First-principles data

At the DFT (r2SCAN) level, Pt on B's site in BN (F-43m) (remark: this charge state isn't settled) shows a platinum Bader net charge at a total defect charge of +1 of 0.99 e.
At the DFT (r2SCAN) level, Ptᵢ in 3C-gallium phosphide shows a platinum Bader net charge at a total defect charge of +2 of -0.47 e, a platinum Bader net charge at a total defect charge of +1 of -0.51 e and a platinum Bader net charge at a total defect charge of 0 of -0.58 e.
At the DFT (r2SCAN) level, interstitial Pt in InAl3As4 (P-43m) (an ordered alloy) shows a platinum Bader net charge at a total defect charge of +2 of -1.17 e, a platinum Bader net charge at a total defect charge of +1 of -1.26 e, a platinum Bader net charge at a total defect charge of 0 of -1.38 e and a platinum Bader net charge at a total defect charge of -1 of -1.60 e.